Computed values

Gd<sub>3</sub>CuO<sub>6</sub> [Cmc2<sub>1</sub>] / r2SCAN meta-GGA / volume: 13.8 Å³/atom
Y<sub>3</sub>Ni<sub>2</sub>Ge<sub>3</sub>Si [Fdd2] / r2SCAN meta-GGA / volume: 19.0 Å³/atom
Mn4CdZn2Al [I4/mmm] / r2SCAN meta-GGA / volume: 15.3 Å³/atom
Na<sub>2</sub>H(BH<sub>4</sub>) [Pmc2<sub>1</sub>] / DFT-LDA / volume: 10.5 Å³/atom
MnFeGaO<sub>4</sub> [Cm] / r2SCAN+U / volume: 10.9 Å³/atom
Rb2LiScBr6 [Fm-3m] / r2SCAN meta-GGA / volume: 30.8 Å³/atom
InAlP2 [I-42d] / r2SCAN meta-GGA / volume: 22.9 Å³/atom
Li<sub>2</sub>MnI<sub>4</sub> [I-42m] / r2SCAN+rVV10 / volume: 35.0 Å³/atom